Calculated properties

tetragonal HgMg₃Te₄ (space group I4̄2m), temperature: 900, bands: hse06, carriers: holes, doping: 19 by AMSET without the carriers' screening of phonons (r2SCAN's bands fitted to HSE06's, with spin-orbit coupling) → thermoelectric power from AMSET for 10¹⁹ holes/cm³ at 900 K 475 μV/K, (S²σ)_max for hole doping (AMSET, T = 900 K) 8.8 μW/(cm K²), peak thermoelectric power factor (PF) for holes along the most favorable axis calculated with AMSET at 900 K 9.0 μW/(cm K²), ratio of the maximum p-type power factor along the best axis to the worst-axis power factor at the same carrier concentration (AMSET, 900 K) 1.1, peak p-type ZT at 900 K with an assumed lattice thermal conductivity 0.58
orthorhombic In₂ZnAg₂S₅ (space group C222₁), temperature: 900, bands: hse06, carriers: holes, doping: 19 by AMSET without the carriers' screening of phonons (r2SCAN's bands fitted to HSE06's, with spin-orbit coupling) → thermoelectric power from AMSET for 10¹⁹ holes/cm³ at 900 K 549 μV/K, (S²σ)_max for hole doping (AMSET, T = 900 K) 7.0 μW/(cm K²), peak thermoelectric power factor (PF) for holes along the most favorable axis calculated with AMSET at 900 K 9.1 μW/(cm K²), ratio of the maximum p-type power factor along the best axis to the worst-axis power factor at the same carrier concentration (AMSET, 900 K) 2.4, peak p-type ZT at 900 K with an assumed lattice thermal conductivity 0.52
rhombohedral MoSe₂ (space group R3m) by AMSET without the carriers' screening of phonons (r2SCAN's bands fitted to HSE06's, with spin-orbit coupling) → thermoelectric power from AMSET for 10¹⁹ holes/cm³ at 900 K 425 μV/K, 1/τ_POP (holes, pure crystal, 900 K) 8.0 per ps, POP share of the total hole scattering rate at 900 K (pure crystal) 26 %, AMSET-predicted p-type electrical conductivity at a carrier density of 10¹⁹ cm⁻³ and T = 900 K 85 S/cm
tetragonal Zn₄MgTe₅ (space group I4̄), temperature: 900, bands: hse06, carriers: holes, doping: 19 by AMSET without the carriers' screening of phonons (r2SCAN's bands fitted to HSE06's, with spin-orbit coupling) → thermoelectric power from AMSET for 10¹⁹ holes/cm³ at 900 K 434 μV/K, (S²σ)_max for hole doping (AMSET, T = 900 K) 16.1 μW/(cm K²), peak thermoelectric power factor (PF) for holes along the most favorable axis calculated with AMSET at 900 K 16.7 μW/(cm K²), ratio of the maximum p-type power factor along the best axis to the worst-axis power factor at the same carrier concentration (AMSET, 900 K) 1.1, peak p-type ZT at 900 K with an assumed lattice thermal conductivity 0.86
rhombohedral InGeSe (space group R3̄m) by AMSET without the carriers' screening of phonons (r2SCAN's bands fitted to HSE06's, with spin-orbit coupling) → thermoelectric power from AMSET for 10¹⁹ holes/cm³ at 900 K 341 μV/K, 1/τ_POP (holes, pure crystal, 900 K) 85.0 per ps, POP share of the total hole scattering rate at 900 K (pure crystal) 83 %
tetragonal Hg₃MgS₄ (space group I4̄2m), temperature: 900, bands: hse06, carriers: holes, doping: 19 by AMSET without the carriers' screening of phonons (r2SCAN's bands fitted to HSE06's, with spin-orbit coupling) → thermoelectric power from AMSET for 10¹⁹ holes/cm³ at 900 K 552 μV/K, (S²σ)_max for hole doping (AMSET, T = 900 K) 13.3 μW/(cm K²), peak thermoelectric power factor (PF) for holes along the most favorable axis calculated with AMSET at 900 K 13.5 μW/(cm K²), ratio of the maximum p-type power factor along the best axis to the worst-axis power factor at the same carrier concentration (AMSET, 900 K) 1.0, peak p-type ZT at 900 K with an assumed lattice thermal conductivity 0.78
tetragonal GeTe₂ (space group I4̄2d) by AMSET without the carriers' screening of phonons (r2SCAN's bands fitted to HSE06's, with spin-orbit coupling) → thermoelectric power from AMSET for 10¹⁹ holes/cm³ at 900 K 370 μV/K, 1/τ_POP (holes, pure crystal, 900 K) 150.7 per ps, POP share of the total hole scattering rate at 900 K (pure crystal) 86 %
monoclinic BeP₂ (space group C2/c) by AMSET without the carriers' screening of phonons (r2SCAN's bands fitted to HSE06's, with spin-orbit coupling) → thermoelectric power from AMSET for 10¹⁹ holes/cm³ at 900 K 482 μV/K, 1/τ_POP (holes, pure crystal, 900 K) 8.9 per ps
orthorhombic BeCd₃S₄ (space group Pmn2₁), temperature: 900, bands: hse06, carriers: holes, doping: 19 by AMSET without the carriers' screening of phonons (r2SCAN's bands fitted to HSE06's, with spin-orbit coupling) → thermoelectric power from AMSET for 10¹⁹ holes/cm³ at 900 K 507 μV/K, (S²σ)_max for hole doping (AMSET, T = 900 K) 7.6 μW/(cm K²), peak thermoelectric power factor (PF) for holes along the most favorable axis calculated with AMSET at 900 K 8.0 μW/(cm K²), ratio of the maximum p-type power factor along the best axis to the worst-axis power factor at the same carrier concentration (AMSET, 900 K) 1.1, peak p-type ZT at 900 K with an assumed lattice thermal conductivity 0.51
tetragonal AgLaOTe (space group P4/nmm), temperature: 900, bands: hse06, carriers: holes, doping: 19 by AMSET without the carriers' screening of phonons (r2SCAN's bands fitted to HSE06's, without spin-orbit coupling) → thermoelectric power from AMSET for 10¹⁹ holes/cm³ at 900 K 496 μV/K, (S²σ)_max for hole doping (AMSET, T = 900 K) 12.5 μW/(cm K²), peak thermoelectric power factor (PF) for holes along the most favorable axis calculated with AMSET at 900 K 18.7 μW/(cm K²), ratio of the maximum p-type power factor along the best axis to the worst-axis power factor at the same carrier concentration (AMSET, 900 K) 35.3, peak p-type ZT at 900 K with an assumed lattice thermal conductivity 0.75
trigonal SnCu₂BaS₄ (space group P3₁21), temperature: 900, bands: hse06, carriers: holes, doping: 19 by AMSET without the carriers' screening of phonons (r2SCAN's bands fitted to HSE06's, with spin-orbit coupling) → thermoelectric power from AMSET for 10¹⁹ holes/cm³ at 900 K 476 μV/K, (S²σ)_max for hole doping (AMSET, T = 900 K) 5.5 μW/(cm K²), peak thermoelectric power factor (PF) for holes along the most favorable axis calculated with AMSET at 900 K 6.6 μW/(cm K²), ratio of the maximum p-type power factor along the best axis to the worst-axis power factor at the same carrier concentration (AMSET, 900 K) 1.9, peak p-type ZT at 900 K with an assumed lattice thermal conductivity 0.42
AgCuInGaTe4 (space group I-4) by AMSET without the carriers' screening of phonons (r2SCAN's bands fitted to HSE06's, with spin-orbit coupling) → thermoelectric power from AMSET for 10¹⁹ holes/cm³ at 900 K 408 μV/K, 1/τ_POP (holes, pure crystal, 900 K) 69.5 per ps, POP share of the total hole scattering rate at 900 K (pure crystal) 88 %